Calculated properties

r²SCAN+rVV10 predicts that amorphous silicon-carbon-nitrogen (64 at.% Si, 10 at.% C and 26 at.% N, 2.445 g/cm3) (remark: a learned potential made the glass) has a vibrational specific heat (harmonic, T = 100 K) of 0.228 kJ/(kg K), a vibrational specific heat (harmonic, T = 150 K) of 0.396 kJ/(kg K), a vibrational specific heat (harmonic, T = 200 K) of 0.536 kJ/(kg K), a vibrational specific heat (harmonic, T = 250 K) of 0.646 kJ/(kg K), a vibrational specific heat (harmonic, T = 300 K) of 0.732 kJ/(kg K) and a vibrational specific heat (harmonic, T = 400 K) of 0.850 kJ/(kg K).

r²SCAN+rVV10 predicts that a-S$_{0.67}$Se$_{0.19}$Ge$_{0.14}$ (remark: a learned potential made the glass) has a vibrational specific heat (harmonic, T = 500 K) of 0.512 kJ/(kg K) and a vibrational specific heat (harmonic, T = 600 K) of 0.518 kJ/(kg K).

r²SCAN+rVV10 gives a-Ge$_{0.44}$Se$_{0.28}$Te$_{0.28}$ (remark: a learned potential made the glass) a vibrational specific heat (harmonic, T = 100 K) of 0.207 kJ/(kg K), a vibrational specific heat (harmonic, T = 150 K) of 0.240 kJ/(kg K), a vibrational specific heat (harmonic, T = 200 K) of 0.255 kJ/(kg K), a vibrational specific heat (harmonic, T = 250 K) of 0.262 kJ/(kg K), a vibrational specific heat (harmonic, T = 300 K) of 0.267 kJ/(kg K) and a vibrational specific heat (harmonic, T = 400 K) of 0.272 kJ/(kg K).

r²SCAN+rVV10 predicts that a-Al$_{0.46}$K$_{0.25}$Si$_{0.16}$Sr$_{0.13}$O$_{x}$ (remark: a learned potential made the glass) has a vibrational specific heat (harmonic, T = 500 K) of 0.826 kJ/(kg K) and a vibrational specific heat (harmonic, T = 600 K) of 0.863 kJ/(kg K).

r2SCAN meta-GGA predicts that Fe$_{0.56}$Co$_{0.2}$Zr$_{0.13}$B$_{0.11}$ amorphous alloy (remark: a learned potential made the glass) has a vibrational specific heat (harmonic, T = 500 K) of 0.426 kJ/(kg K) and a vibrational specific heat (harmonic, T = 600 K) of 0.432 kJ/(kg K).

r2SCAN meta-GGA predicts that amorphous Fe48Co22Si19P11 (remark: a learned potential made the glass) has a vibrational specific heat (harmonic, T = 100 K) of 0.243 kJ/(kg K), a vibrational specific heat (harmonic, T = 150 K) of 0.345 kJ/(kg K), a vibrational specific heat (harmonic, T = 200 K) of 0.403 kJ/(kg K), a vibrational specific heat (harmonic, T = 250 K) of 0.437 kJ/(kg K), a vibrational specific heat (harmonic, T = 300 K) of 0.459 kJ/(kg K) and a vibrational specific heat (harmonic, T = 400 K) of 0.482 kJ/(kg K).

r2SCAN meta-GGA gives W$_{0.4}$Ni$_{0.25}$P$_{0.25}$Si$_{0.1}$ amorphous alloy (remark: a learned potential made the glass) a vibrational specific heat (harmonic, T = 100 K) of 0.134 kJ/(kg K), a vibrational specific heat (harmonic, T = 150 K) of 0.177 kJ/(kg K), a vibrational specific heat (harmonic, T = 200 K) of 0.203 kJ/(kg K), a vibrational specific heat (harmonic, T = 250 K) of 0.218 kJ/(kg K), a vibrational specific heat (harmonic, T = 300 K) of 0.227 kJ/(kg K) and a vibrational specific heat (harmonic, T = 400 K) of 0.237 kJ/(kg K).

r²SCAN+rVV10 predicts that a-In$_{0.73}$Si$_{0.14}$W$_{0.13}$O$_{x}$ (remark: a learned potential made the glass) has a vibrational specific heat (harmonic, T = 500 K) of 0.436 kJ/(kg K) and a vibrational specific heat (harmonic, T = 600 K) of 0.451 kJ/(kg K).

r²SCAN+rVV10 predicts that amorphous silicon strontium oxynitride (Si$_{0.84}$Sr$_{0.16}$O$_{0.364}$N$_{0.984}$) (remark: a learned potential made the glass) has a vibrational specific heat (harmonic, T = 100 K) of 0.195 kJ/(kg K), a vibrational specific heat (harmonic, T = 150 K) of 0.321 kJ/(kg K), a vibrational specific heat (harmonic, T = 200 K) of 0.433 kJ/(kg K), a vibrational specific heat (harmonic, T = 250 K) of 0.530 kJ/(kg K), a vibrational specific heat (harmonic, T = 300 K) of 0.611 kJ/(kg K) and a vibrational specific heat (harmonic, T = 400 K) of 0.732 kJ/(kg K).

r²SCAN+rVV10 gives a-HfTiO$_{x}$ (Hf:Ti = 56:44) (remark: a learned potential made the glass) a vibrational specific heat (harmonic, T = 500 K) of 0.433 kJ/(kg K) and a vibrational specific heat (harmonic, T = 600 K) of 0.448 kJ/(kg K).

r²SCAN+rVV10 gives amorphous Ta40Si39Hf21 oxide (remark: a learned potential made the glass) a vibrational specific heat (harmonic, T = 500 K) of 0.431 kJ/(kg K) and a vibrational specific heat (harmonic, T = 600 K) of 0.452 kJ/(kg K).

r²SCAN+rVV10 predicts that a-Te$_{0.42}$As$_{0.29}$Ge$_{0.16}$Si$_{0.13}$ (remark: a learned potential made the glass) has a vibrational specific heat (harmonic, T = 100 K) of 0.189 kJ/(kg K), a vibrational specific heat (harmonic, T = 150 K) of 0.224 kJ/(kg K), a vibrational specific heat (harmonic, T = 200 K) of 0.243 kJ/(kg K), a vibrational specific heat (harmonic, T = 250 K) of 0.253 kJ/(kg K), a vibrational specific heat (harmonic, T = 300 K) of 0.259 kJ/(kg K) and a vibrational specific heat (harmonic, T = 400 K) of 0.266 kJ/(kg K).

r²SCAN+rVV10 gives a-Sn$_{0.56}$Si$_{0.3}$In$_{0.14}$O$_{x}$ (remark: a learned potential made the glass) a vibrational specific heat (harmonic, T = 500 K) of 0.516 kJ/(kg K) and a vibrational specific heat (harmonic, T = 600 K) of 0.538 kJ/(kg K).

r²SCAN+rVV10 gives a-Te$_{0.54}$Ga$_{0.26}$Sb$_{0.2}$ (remark: a learned potential made the glass) a vibrational specific heat (harmonic, T = 100 K) of 0.177 kJ/(kg K), a vibrational specific heat (harmonic, T = 150 K) of 0.200 kJ/(kg K), a vibrational specific heat (harmonic, T = 200 K) of 0.209 kJ/(kg K), a vibrational specific heat (harmonic, T = 250 K) of 0.214 kJ/(kg K), a vibrational specific heat (harmonic, T = 300 K) of 0.217 kJ/(kg K) and a vibrational specific heat (harmonic, T = 400 K) of 0.220 kJ/(kg K).

r2SCAN meta-GGA predicts that Co$_{0.59}$B$_{0.26}$Fe$_{0.15}$ amorphous alloy (remark: a learned potential made the glass) has a vibrational specific heat (harmonic, T = 500 K) of 0.507 kJ/(kg K) and a vibrational specific heat (harmonic, T = 600 K) of 0.518 kJ/(kg K).

r²SCAN+rVV10 gives amorphous Ge44S56 (remark: a learned potential made the glass) a vibrational specific heat (harmonic, T = 100 K) of 0.274 kJ/(kg K), a vibrational specific heat (harmonic, T = 150 K) of 0.356 kJ/(kg K), a vibrational specific heat (harmonic, T = 200 K) of 0.404 kJ/(kg K), a vibrational specific heat (harmonic, T = 250 K) of 0.433 kJ/(kg K), a vibrational specific heat (harmonic, T = 300 K) of 0.451 kJ/(kg K) and a vibrational specific heat (harmonic, T = 400 K) of 0.471 kJ/(kg K).

r²SCAN+rVV10 predicts that amorphous Si95B5 oxynitride with 95% N (remark: a learned potential made the glass) has a vibrational specific heat (harmonic, T = 100 K) of 0.157 kJ/(kg K), a vibrational specific heat (harmonic, T = 150 K) of 0.307 kJ/(kg K), a vibrational specific heat (harmonic, T = 200 K) of 0.450 kJ/(kg K), a vibrational specific heat (harmonic, T = 250 K) of 0.578 kJ/(kg K), a vibrational specific heat (harmonic, T = 300 K) of 0.687 kJ/(kg K) and a vibrational specific heat (harmonic, T = 400 K) of 0.853 kJ/(kg K).

r²SCAN+rVV10 predicts that a-Zr$_{0.64}$Y$_{0.36}$O$_{x}$ (remark: a learned potential made the glass) has a vibrational specific heat (harmonic, T = 100 K) of 0.180 kJ/(kg K), a vibrational specific heat (harmonic, T = 150 K) of 0.283 kJ/(kg K), a vibrational specific heat (harmonic, T = 200 K) of 0.361 kJ/(kg K), a vibrational specific heat (harmonic, T = 250 K) of 0.416 kJ/(kg K), a vibrational specific heat (harmonic, T = 300 K) of 0.456 kJ/(kg K) and a vibrational specific heat (harmonic, T = 400 K) of 0.505 kJ/(kg K).

r²SCAN+rVV10 gives amorphous silicon aluminum boron oxynitride (Si$_{0.75}$Al$_{0.16}$B$_{0.09}$O$_{0.662}$N$_{0.809}$) (remark: a learned potential made the glass) a vibrational specific heat (harmonic, T = 500 K) of 0.987 kJ/(kg K) and a vibrational specific heat (harmonic, T = 600 K) of 1.06 kJ/(kg K).

r2SCAN meta-GGA predicts that Ni$_{0.82}$B$_{0.06}$P$_{0.06}$Si$_{0.06}$ amorphous alloy (remark: a learned potential made the glass) has a vibrational specific heat (harmonic, T = 500 K) of 0.456 kJ/(kg K) and a vibrational specific heat (harmonic, T = 600 K) of 0.462 kJ/(kg K).

r²SCAN+rVV10 predicts that amorphous Si38B34Al28 oxide (remark: a learned potential made the glass; the cells have voids) has a vibrational specific heat (harmonic, T = 100 K) of 0.288 kJ/(kg K), a vibrational specific heat (harmonic, T = 150 K) of 0.445 kJ/(kg K), a vibrational specific heat (harmonic, T = 200 K) of 0.580 kJ/(kg K), a vibrational specific heat (harmonic, T = 250 K) of 0.696 kJ/(kg K), a vibrational specific heat (harmonic, T = 300 K) of 0.794 kJ/(kg K) and a vibrational specific heat (harmonic, T = 400 K) of 0.946 kJ/(kg K).

r2SCAN meta-GGA predicts that amorphous Co82Zr7B6Fe5 (remark: a learned potential made the glass; some cells are partly ordered) has a vibrational specific heat (harmonic, T = 100 K) of 0.231 kJ/(kg K), a vibrational specific heat (harmonic, T = 150 K) of 0.310 kJ/(kg K), a vibrational specific heat (harmonic, T = 200 K) of 0.352 kJ/(kg K), a vibrational specific heat (harmonic, T = 250 K) of 0.376 kJ/(kg K), a vibrational specific heat (harmonic, T = 300 K) of 0.390 kJ/(kg K) and a vibrational specific heat (harmonic, T = 400 K) of 0.406 kJ/(kg K).

r²SCAN+rVV10 predicts that a-Te$_{0.36}$Sb$_{0.27}$As$_{0.22}$Sn$_{0.15}$ (remark: a learned potential made the glass) has a vibrational specific heat (harmonic, T = 500 K) of 0.218 kJ/(kg K) and a vibrational specific heat (harmonic, T = 600 K) of 0.219 kJ/(kg K).

r²SCAN+rVV10 predicts that a-Ta$_{0.54}$Ti$_{0.36}$Bi$_{0.1}$O$_{x}$ (remark: a learned potential made the glass) has a vibrational specific heat (harmonic, T = 500 K) of 0.413 kJ/(kg K) and a vibrational specific heat (harmonic, T = 600 K) of 0.427 kJ/(kg K).

r²SCAN+rVV10 gives a-Ta$_{0.73}$Ti$_{0.17}$Si$_{0.1}$O$_{x}$ (remark: a learned potential made the glass) a vibrational specific heat (harmonic, T = 100 K) of 0.138 kJ/(kg K), a vibrational specific heat (harmonic, T = 150 K) of 0.207 kJ/(kg K), a vibrational specific heat (harmonic, T = 200 K) of 0.260 kJ/(kg K), a vibrational specific heat (harmonic, T = 250 K) of 0.302 kJ/(kg K), a vibrational specific heat (harmonic, T = 300 K) of 0.334 kJ/(kg K) and a vibrational specific heat (harmonic, T = 400 K) of 0.376 kJ/(kg K).

r²SCAN+rVV10 gives amorphous Ga34In33Zn33 oxide (remark: a learned potential made the glass) a vibrational specific heat (harmonic, T = 500 K) of 0.504 kJ/(kg K) and a vibrational specific heat (harmonic, T = 600 K) of 0.519 kJ/(kg K).

r²SCAN+rVV10 gives a-Si$_{0.69}$Al$_{0.17}$Ca$_{0.14}$O$_{x}$ (remark: a learned potential made the glass) a vibrational specific heat (harmonic, T = 100 K) of 0.274 kJ/(kg K), a vibrational specific heat (harmonic, T = 150 K) of 0.425 kJ/(kg K), a vibrational specific heat (harmonic, T = 200 K) of 0.550 kJ/(kg K), a vibrational specific heat (harmonic, T = 250 K) of 0.654 kJ/(kg K), a vibrational specific heat (harmonic, T = 300 K) of 0.740 kJ/(kg K) and a vibrational specific heat (harmonic, T = 400 K) of 0.869 kJ/(kg K).

r²SCAN+rVV10 gives amorphous Ta59Al28Bi13 oxide (remark: a learned potential made the glass) a vibrational specific heat (harmonic, T = 500 K) of 0.384 kJ/(kg K) and a vibrational specific heat (harmonic, T = 600 K) of 0.399 kJ/(kg K).

r²SCAN+rVV10 predicts that a-SiNH (atomic ratio Si:N:H = 79:16:5, 2.418 g/cm3) (remark: a learned potential made the glass) has a vibrational specific heat (harmonic, T = 100 K) of 0.271 kJ/(kg K), a vibrational specific heat (harmonic, T = 150 K) of 0.439 kJ/(kg K), a vibrational specific heat (harmonic, T = 200 K) of 0.570 kJ/(kg K), a vibrational specific heat (harmonic, T = 250 K) of 0.666 kJ/(kg K), a vibrational specific heat (harmonic, T = 300 K) of 0.736 kJ/(kg K) and a vibrational specific heat (harmonic, T = 400 K) of 0.828 kJ/(kg K).

r²SCAN+rVV10 predicts that amorphous Zr37Hf27Ti19La17 oxide (remark: a learned potential made the glass) has a vibrational specific heat (harmonic, T = 500 K) of 0.449 kJ/(kg K) and a vibrational specific heat (harmonic, T = 600 K) of 0.464 kJ/(kg K).

r²SCAN+rVV10 gives a-Se$_{0.63}$Ge$_{0.25}$Te$_{0.12}$ (remark: a learned potential made the glass) a vibrational specific heat (harmonic, T = 500 K) of 0.294 kJ/(kg K) and a vibrational specific heat (harmonic, T = 600 K) of 0.295 kJ/(kg K).

r²SCAN+rVV10 predicts that amorphous Al63Hf16Zr16Si5 oxide (remark: a learned potential made the glass) has a vibrational specific heat (harmonic, T = 100 K) of 0.170 kJ/(kg K), a vibrational specific heat (harmonic, T = 150 K) of 0.282 kJ/(kg K), a vibrational specific heat (harmonic, T = 200 K) of 0.379 kJ/(kg K), a vibrational specific heat (harmonic, T = 250 K) of 0.456 kJ/(kg K), a vibrational specific heat (harmonic, T = 300 K) of 0.516 kJ/(kg K) and a vibrational specific heat (harmonic, T = 400 K) of 0.597 kJ/(kg K).